DFT results

Compound, System, Theory, Remark, Result
one potassium atom on a suspended hexagonal BN single layer containing a double vacancy, -, r2SCAN+rVV10, not checked against measurements, out-of-plane migration barrier through the layer from the landing site 4.84 eV
CsCl-type YMg, r²SCAN geometry, r2SCAN, -, mean Fermi velocity v_F 4.19 ×10⁵ m/s
an isolated pair of neutral W and Pb atoms, lowest electronic state found, scalar-relativistic r2SCAN, -, ΔE from the lowest to the next-lowest electronic configuration found at R = 1.4 Å 0.21 eV; ΔE from the lowest to the next-lowest electronic configuration found at R = 1.5 Å 0.45 eV; ΔE from the lowest to the next-lowest electronic configuration found at R = 1.6 Å 0.40 eV; ΔE from the lowest to the next-lowest electronic configuration found at R = 1.8 Å 0.96 eV; ΔE from the lowest to the next-lowest electronic configuration found at R = 2 Å 0.54 eV; ΔE from the lowest to the next-lowest electronic configuration found at R = 2.2 Å 0.08 eV
amorphous TiO2 surface with an OH density of 4.1 nm⁻², "reaction O-[C3H9Si]* + HfCl4 → O-HfCl3* + [C3H9Si]Cl at a full inhibitor layer of (dimethylamino)trimethylsilane (bound by SiMe3(NMe2) + H* → SiC3H9* + C2H7N; 3.4 per nm²), 1.46 nm² supercell, gas pressure 10 Pa", transition-state theory on ωB97M-V//r2SCAN+rVV10, not checked against measurements; includes a rearrangement of the surface; one patch of a glass that a learned potential made; with estimated vibrations, base-10 logarithm of the product desorption rate constant in s⁻¹ at 250 °C 12.7
"octafluorocyclobutane adsorbed on TiN(111), with a full layer of O in the places of the next N", "coverage 1.08 per nm², intact", r2SCAN+rVV10, an idealized termination, "surface deformation energy 0.00 eV; adsorbate distortion energy 0.01 eV; interaction energy of adsorbate and substrate frozen in their adsorbed geometries -0.43 eV; E_ads,nl (nonlocal dispersion part of the adsorption energy) -0.33 eV"
slab of Ge(110) whose top-layer atoms are each capped with one H, "etch step (*Ge)(*GeH)2GeH + H2O(g) → (*Ge)(*GeH)GeH(OH) + *GeH2 (H2O breaking the Ge-Ge chain bond), 1.36 nm² supercell", r2SCAN+rVV10, not checked against measurements, reactant adsorption energy (negative if bound) -0.15 eV; E(product) − E(separated reactants) 0.94 eV
decomposition of chemisorbed or physisorbed AlBrCl3 to surface-bound AlBrCl2 and Cl on Al/Sc-terminated Al3Sc(111), -, rev-vdW-DF2, -, "d_TS(Al-Cl), breaking bond 2.36 angstrom; rigid-slab imaginary frequency at the first-order saddle point, given as a positive number 79 cm⁻¹; net atomic Bader charges summed over the adsorbate in the transition state -0.97 e; zero-point energy correction to the forward activation energy -0.01 eV"
surface reaction N2H4(ads) → 2 NH2(ads) on Rh(111) with 1.9 preadsorbed acetylacetonate ligands per nm², "1.57 nm² cell, acac: acetylacetonate", harmonic transition-state theory on RPBE//rev-vdW-DF2, any barrier to entering the layer is left out, "log₁₀ of the reaction probability per gas-surface collision at 300 °C, without blocking by the layer -3.6"
Cp(ads) → cyclo[CCHCHCHCH](ads) + H(ads) on the Ru(10-15) surface, -, r2SCAN+rVV10//rev-vdW-DF2, the same calculation in rev-vdW-DF2 missed its lab check, activation energy from the adsorbed reactant 0.29 eV
amorphous indium gallium zinc oxide with an atomic ratio of In:Ga:Zn = 3:1:2, "In atom (with a share of the trapped electrons; neighbours O at 2.11, 2.22, 2.23 and 2.41 Å; nearest metal In at 2.84 Å; 5.45 Å from the defect) at interstitial H (charge -1; as a hydroxyl; nearest metals Ga at 2.4 Å, In at 2.6 Å, Zn at 2.7 Å, In at 2.7 Å and In at 2.9 Å)", r2SCAN, "a learned potential made the glass; metals trap two of the electrons, and in HSE06 such forms are almost never as stable as charge +1; includes a lasting rearrangement of the glass", "change in atomic-sphere s occupancy Δn_s (same atom, with the defect minus without) 0.11"
an adlayer of CH3O on Si-terminated hexagonal MoSi2(10-11), 1.07 nm² cell, rev-vdW-DF2, not checked against measurements; the surface itself rearranges; at best metastable in rev-vdW-DF2, "coverage-dependent average formation energy per adsorbate, θ = 9.4 nm⁻², relative to CH4, H2O and H2 in the gas phase 0.18 eV"
clean (10-10)-oriented AlN surface, "C atom (in C2H5S; bonded to 2 H, C and S) of reacted EtSH (split into C2H5S (on Al) and H (on N)), adsorbate coverage of 1.08 per nm²", r2SCAN ΔSCF on r2SCAN+rVV10 geometries, "its lab check passed, but had no case like this; other products may be lower", binding energy E_b of the carbon 1s level with respect to the vacuum level of the surface without adsorbates (calibrated to one measured line) 289.84 eV